First-principles data

At the AMSET without the carriers' screening of phonons (r2SCAN's bands fitted to HSE06's, with spin-orbit coupling) level, B3 beryllium telluride shows a p-type carrier mobility at 600 K computed with AMSET of 111 cm²/Vs, a (S²σ)_max for hole doping (AMSET, T = 600 K) of 20.4 μW/(cm K²), a p-type Seebeck coefficient S (10¹⁹ cm⁻³, 600 K, AMSET) of 339 uV/K, a dimensionless figure of merit at 600 K, optimized over hole concentration, for an assumed phonon thermal conductivity of 0.74, an AMSET-calculated p-type mobility at 600 K along the axis with the second-highest mobility of 111 cm²/Vs and an intrinsic hole–polar-phonon scattering rate at 600 K of 31.2 per ps.

According to HSE06 with spin-orbit coupling where it matters, at 300 K, MgZn3O4 (Pmn21) (carriers: both) has an electron density-of-states effective mass (HSE06) of 0.29 m_0 and a valence-band DOS effective mass md* from HSE06 of 3.45 m_0.

According to r2SCAN, Zn2SiTe4 (No. 82) has a formation energy from the elements of -0.35 eV per atom.

At the B3LYP level, CuMg2GaS4 (No. 121) shows a net magnetization of 0.00 μ_B/atom.

According to AMSET without the carriers' screening of phonons (r2SCAN's bands fitted to HSE06's, with spin-orbit coupling), CdBe2Se3 (No. 36) (temperature: 600, bands: hse06, carriers: holes, doping: 19) has a p-type carrier mobility at 600 K computed with AMSET of 14 cm²/Vs, an AMSET-calculated p-type mobility at 600 K along the axis with the second-highest mobility of 15 cm²/Vs, a relative contribution of polar optical phonons to hole scattering in the pure crystal at 600 K of 97 %, an intrinsic hole–polar-phonon scattering rate at 600 K of 158.6 per ps, an AMSET carrier mobility at a p-type doping level of 10¹⁹ cm⁻³ and T = 600 K of 12 cm²/Vs and a hole conductivity σp from AMSET (10¹⁹ holes/cm³, 600 K) of 18 S/cm.

According to r2SCAN+U, Cu3ZnW4O16 (P1) (remark: without scattering by spins) has a r2SCAN+U phonon thermal conductivity in the a direction at 300 K from Boltzmann transport theory of 3.64 W/(m·K), a lattice contribution to the thermal conductivity along b at 300 K (Peierls–Boltzmann equation, r2SCAN with a Hubbard U correction) of 5.51 W/(m·K), a κL along c at 300 K (r2SCAN+U, phonon BTE) of 2.49 W/(m·K), a maximum directional κL at 300 K from the r2SCAN+U phonon Boltzmann transport equation of 5.87 W/(m·K) and a directionally averaged isotopically pure lattice thermal conductivity κ_lat at 300 K from the Boltzmann transport equation with r²SCAN+U of 3.97 W/(m·K).

According to HSE06, BaAu2SiSe4 (No. 23) has a computed energy band gap of 1.36 eV.

At the HSE06 level, AgMg2AlS4 (No. 31) shows a computed energy band gap of 3.83 eV.

According to r2SCAN, beta-digallium triselenide has a largest principal value of the r2SCAN BTE lattice thermal conductivity tensor at 300 K of 6.43 W/(m·K).

According to HSE06, NbS2Cl2 (No. 12) has a computed minimum direct band gap of 2.40 eV.

At the r2SCAN level, Ti2NbGe2 (No. 127) shows a ratio of the second-largest to the largest principal plasma energy of 0.85, a total solar absorptance of a smooth, flat surface of 46 %, a luminous transmittance in daylight (10 nm film) of 24 %, a LSPR quality factor −ε′/ε″ (λ = 633 nm) of 0.00, an optical reflectance for 633 nm light of 50 % and a polarization-dependent reflectance difference (633 nm) of 1 points.

According to r2SCAN, Ba2BiIrO6 (No. 148) has a formation energy from the elements of -1.91 eV per atom.

According to r2SCAN, Mg2TeO5 (No. 63) (temperature: 300) has a c-axis κ_lat at 300 K from first-principles Boltzmann transport (r²SCAN) of 7.77 W/(m·K).

According to HSE06, with r2SCAN's spin-orbit correction, La3AsS6 (No. 36) has a computed absorber energy bandgap (Eg) in the photodiode of 2.61 eV.

According to r2SCAN, intrinsic part, bands filled at 300 K, CaSn2Sb2 (No. 63) has a spin Hall conductivity (r2SCAN) of 97 ħ/e S/cm.

At the r2SCAN level, MgHg2Cd2Te5 (Cm) shows a ρ_calc of 6.11 g/cm³, a ΔE vs. competing phases of 7 meV per atom and an energy of cohesion of 2.12 eV per atom.

According to G0W0 with spin-orbit coupling, SrMg2P2 (No. 164) has a computed energy band gap of 2.56 eV.

At the r2SCAN+U level, Na2Mn(SO4)2 (No. 15) shows a maximum magnetic moment on an individual atom of 4.28 μB, a saturation magnetization of 0.00 T and an energy of the lowest non-ferromagnetic order relative to the ferromagnetic state of -3 meV per magnetic atom.

According to Boltzmann equation in r2SCAN, Sr3Ga2Ge4O14 (C2) has a proportion of κL due to wave-like phonon tunnelling at 300 K (Boltzmann equation, r2SCAN) of 26.81 %, a κL,max/κL,min at 300 K (r2SCAN, BTE) of 1.66, a lattice thermal conductivity along the least conductive direction at 300 K (BTE, r2SCAN) of 1.49 W/(m·K), a mean relative phonon linewidth at 300 K (BTE, r2SCAN) of 2.90 %, an isotropic average of the lattice thermal conductivity tensor at 300 K (Boltzmann transport, r2SCAN meta-GGA) of 1.92 W/(m·K) and a direction-averaged κL (r2SCAN, 300 K, 20 nm grains) of 1.32 W/(m·K).

According to r2SCAN, LiMgIn (P63/mmc) has a formation energy from the elements of -0.25 eV per atom.

At the r2SCAN+rVV10 level, CuAsTe (No. 62) shows a net magnetization of 0.00 μ_B/atom.

According to Boltzmann equation in r2SCAN, cubic perovskite CsCaF3 (Pm-3m) has a proportion of κL due to wave-like phonon tunnelling at 300 K (Boltzmann equation, r2SCAN) of 9.85 %, a κL,max/κL,min at 300 K (r2SCAN, BTE) of 1.00, a lattice thermal conductivity along the least conductive direction at 300 K (BTE, r2SCAN) of 2.90 W/(m·K), a mean relative phonon linewidth at 300 K (BTE, r2SCAN) of 4.76 % and an isotropic average of the lattice thermal conductivity at 300 K at the r2SCAN level of 2.9 W/(m·K).

According to HSE06, chalcopyrite In0.5Ga0.5P (No. 122) has a cell volume per atom of 22.9 Å³ per atom.

According to r2SCANh, orthorhombic dibarium silicate has a formation energy from the elements of -3.28 eV per atom. Experiment gives it a formation enthalpy of -2287.8 kJ/mol (298 K).